First-principles data

r2SCAN predicts that a (011) slab of KCuPtS3 (Cmcm) has a work function of 5.12 eV.
r2SCAN+rVV10 gives TlZr4Te5 (P63/mmc) a shear modulus of 42 GPa and a Young's modulus of 105 GPa.
r2SCAN+rVV10 predicts that CaInP12ON21 (P2_1/m) has a net moment of 0.00 μB per atom.
HSE06 predicts that zinc antimonite (ZnSb2O4) (Pbcn) has a calculated least direct gap of 3.46 eV.
r2SCAN gives a (101) slab of Cs8Na4La4H8OF14 (Pmm2) a surface energy of 0.26 J/m².
PBEsol gives a (11-20) slab of Pt2ZrAl (P6_3/mmc) a work function of 4.51 eV.
r2SCAN+D4 gives YCuTe2 (P-3m1) an energy of formation of -0.98 eV per atom.
r2SCAN+rVV10 gives CdCO2I2 (P-1) a shear modulus of 6.6 GPa and a Young's modulus of 17.1 GPa.
r2SCAN+rVV10 gives TlZr2AsSe2 (P-3m1) an energy of formation of -1.25 eV per atom.
HSEsol predicts that AgTi3Se6 (P-31m) has a calculated band gap of 0.00 eV.
r2SCAN predicts that CaNdScO4 (Pnma) has a density of 5.18 g/cm³ and an energy above competing phases of 52 meV/atom.
r2SCAN predicts that Ti3Co4Be7Si (R-3m) has a density of 4.97 g/cm³, an energy above competing phases of 101 meV/atom, a cohesive energy of 4.57 eV/atom and a states at Fermi level of 0.31 per eV per atom.